DFT results

Within rev-vdW-DF2, substitutional Ga at a top-layer Si site of the Si-terminated tetragonal MoSi2(112) surface (remark: this method missed its lab check on pure metals) is found to have a Ga-on-Si defect formation energy E_f (chemical potentials: gas-phase GaH3 − 3/2 H2 for Ga, elemental solid for Si) of -1.79 eV and a segregation energy ΔE_seg referenced to a like site 4.4 Å beneath the surface (negative values favour this site) of -0.91 eV.
Within rev-vdW-DF2, a single substitutional Ni impurity in the surface plane of Ru(10-10) (remark: this method missed its lab check on pure metals) is found to have a substitutional incorporation energy of Ni from its ferromagnetic elemental solid, with the displaced Ru placed in solid Ru of -0.36 eV and a segregation energy ΔE_seg referenced to a like site 4.6 Å beneath the surface (negative values favour this site) of -0.68 eV.
Within RPBE on rescaled rev-vdW-DF2 geometries, nickel incorporated at one Si lattice site 1.4 Å beneath the NiSi2(111) surface (Si-terminated) (remark: the same calculation in rev-vdW-DF2 missed its lab check on pure metals) is found to have a substitutional incorporation energy of Ni from its ferromagnetic elemental solid, with the displaced Si placed in solid Si of -0.08 eV and a segregation energy ΔE_seg referenced to a like site 4.6 Å beneath the surface (negative values favour this site) of 0.33 eV.
Within BEEF-vdW on rescaled rev-vdW-DF2 geometries, Ag in place of one Rh atom in the top plane of the Rh(100) surface (remark: the same calculation in rev-vdW-DF2 missed its lab check on pure metals) is found to have an Ag_Rh defect formation energy with chemical potentials from solid Ag and solid Rh of -0.17 eV and a segregation energy ΔE_seg referenced to a like site 3.7 Å beneath the surface (negative values favour this site) of -1.26 eV.
Within RPBE on rescaled rev-vdW-DF2 geometries, Sn in place of one Nb atom 2.2 Å below the Nb(110) surface (remark: the same calculation in rev-vdW-DF2 missed its lab check on pure metals) is found to have a substitution energy E_sub (Sn from solid α-Sn, Nb to solid Nb) of -0.07 eV and a segregation energy ΔE_seg referenced to a like site 4.6 Å beneath the surface (negative values favour this site) of 0.49 eV.
Within rev-vdW-DF2, substitutional Br on one Si site 3.1 Å below the Si-terminated C54-TiSi2(111) surface (cell edges a₀ < b₀ < c₀) (remark: this method missed its lab check on pure metals; the clean surface is partly reconstructed) is found to have an E_sub (Br from HBr(g) − ½H2(g), Si to Si(s)) of 1.99 eV and a segregation energy ΔE_seg referenced to a like site 4.4 Å beneath the surface (negative values favour this site) of -0.04 eV.
Mo on Ti's site in amorphous Ti42C17N41 (mean over sites) was studied in RPBE on r²SCAN geometries (remark: not checked against measurements; a learned potential made the glass), where its substitutional formation energy referenced to bulk Mo and bulk Ti equals 2.12 eV.
Within RPBE on rescaled rev-vdW-DF2 geometries, Mn-doped W(110) (one substitutional dopant, site 2.2 Å below the surface) (remark: the same calculation in rev-vdW-DF2 missed its lab check on pure metals) is found to have a substitution energy relative to an isolated Mn atom and bulk W of -2.76 eV and a segregation energy ΔE_seg referenced to a like site 4.4 Å beneath the surface (negative values favour this site) of -0.06 eV.
As_Si in NiSi(111) (Ni/Si-terminated, site depth 0.3 Å) (b < a < c setting) was studied in r²SCAN+rVV10 on rescaled rev-vdW-DF2 geometries (remark: the same calculation in rev-vdW-DF2 missed its lab check on pure metals), where its As-on-Si defect formation energy E_f (chemical potentials: gas-phase AsH3 − 3/2 H2 for As, elemental solid for Si) equals -0.97 eV and its segregation energy ΔE_seg referenced to a like site 4.9 Å beneath the surface (negative values favour this site) equals -1.02 eV.
Within rev-vdW-DF2, Mg in place of one Si atom in the top plane of the Si-terminated MnP-type RhSi(011) surface (b < a < c setting) (remark: this method missed its lab check on pure metals) is found to have a Mg_Si defect formation energy with chemical potentials from solid Mg and solid Si of 0.30 eV and a segregation energy ΔE_seg referenced to a like site 4.2 Å beneath the surface (negative values favour this site) of -1.19 eV.
Sn in place of one Ti atom 4.2 Å below the Al-terminated γ-TiAl(110) surface (indices of the four-atom cell) was studied in RPBE on rescaled rev-vdW-DF2 geometries (remark: the same calculation in rev-vdW-DF2 missed its lab check on pure metals), where its substitution energy E_sub (Sn from solid α-Sn, Ti to solid Ti) equals 0.94 eV.
germanium substituting for a single nickel atom 4.4 Å beneath the nickel-terminated (100) surface of delta-Ni2Si (b < a < c setting) was studied in BEEF-vdW on rescaled rev-vdW-DF2 geometries (remark: the same calculation in rev-vdW-DF2 missed its lab check on pure metals; the clean slab may be magnetic), where its Ge-on-Ni substitutional formation energy E_form with chemical potentials from the elemental solids (Ni ferromagnetic) equals 2.28 eV.